First-principles data

Formula & Space group & System & Method & Remark & Substitution energy [eV] \\
\hline
ZrS$_{2}$I$_{2}$ & - & Cl substitutional on I in a sheet, 1 in 12 & PBEsol & - & -0.80 \\
Ti$_{12}$AgZn$_{3}$ & P4/mmm & Ga substitutional on Zn (site 1 of 2), 1 in 6 & r2SCAN & - & -1.05 \\
Ti$_{3}$InN & Cmmm & S substitutional on N, 1 in 6 & r²SCAN+SOC & doubtful: it includes the strain energy of another functional's geometry & 1.79 \\
Ca2OsInO6 & P21/c & Al substituting for In, 1 in 4 & PBEsol & not the ground state; doubtful: two programs disagree under PBEsol & -3.24 \\
Cd$_{4}$Zn$_{2}$STe$_{5}$ & Cm & P substitutional on Te (site 1 of 5), 1 in 15 & N12 & doubtful: it includes the strain energy of another functional's geometry & 1.41 \\
Ca3TlN & Pm-3m & Pb substituting for Ca, 1 in 24 & HSE06 & doubtful & 1.08 \\
Zr6C2N & P-31m & Nb substituting for Zr, 1 in 18 & r2SCAN & doubtful: the cells may differ in a second way, such as a distortion that only some of them made, so their differences needn't come from the stated change & 0.47 \\
karrooite (MgTi2O5) & Cmcm & Ge substituting for Mg, 1 in 6 & r2SCAN & - & 5.36 \\
Ti3N & R-3c & V substituting for Ti, 1 in 24 & HSE06 & - & 0.39 \\
La$_{2}$CuGa$_{4}$Al$_{3}$ & C222 & Sn substitutional on Ga (site 2 of 3), 1 in 12 & LDA & doubtful: it includes the strain energy of another functional's geometry & 0.87 \\
Pt7Al & Fm-3m & Ge substituting for Al, 1 in 4 & MACE-MPA-0 (machine-learned potential) & - & 1.62 \\
In$_{6}$AlSb$_{7}$ & Cm & Sn substitutional on In (site 4 of 6), 1 in 18 & LDA & doubtful: it includes the strain energy of another functional's geometry & 0.80 \\